First-principles data

AcHO₂ (space group P2₁), (100) surface, 12.7 Å thick layer by hybrid DFT (HSE06) => distance between the top and bottom atomic planes of the slab 12.67 Å, closest atom–atom distance 0.959 Å
In2MnTeO8 (space group Cmmm), (100) surface, 9.9 Å film by HISS => calculated Eg 0.00 eV
Hf₄ZnGa intermetallic (space group P4/mcc), Tl_Ga defect, on 1 of 4 sublattice sites by vdW-DF3-opt1 (remark: doubtful: it includes the strain energy of another functional's geometry) => substitution energy E_sub 1.91 eV
ordered Cd₀.₂₅Zn₀.₇₅Se₀.₅Te₀.₅ (space group P3m1), Hg_Cd defect, on 1 of 4 sublattice sites by DFT-LDA (remark: doubtful: it includes the strain energy of another functional's geometry) => substitution energy E_sub 0.49 eV
SrAgCu2Sb2 (space group P-3m1), La substituting for Sr, 1 in 4 by HSEsol => average DOS within approximately ±0.4 eV of the Fermi level 0.307 states/eV per atom
W₂IrCo intermetallic (space group P4/mmm), Ni_Co defect, on 1 of 8 sublattice sites by DFT (r2SCAN) => average DOS within approximately ±0.4 eV of the Fermi level 0.509 states/eV per atom
ordered CaMg₁.₅Zn₀.₅ (space group P6₃/mmc), Mg_Zn⁰ defect, supercell size: 36 atoms by hybrid DFT (HSE06) => average DOS within approximately ±0.4 eV of the Fermi level 0.482 states/eV per atom
NbRh intermetallic (space group Pmma), Cu_Rh defect (site 1 of 2), on 1 of 12 sublattice sites by DFT (r2SCAN) => average DOS within approximately ±0.4 eV of the Fermi level 0.840 states/eV per atom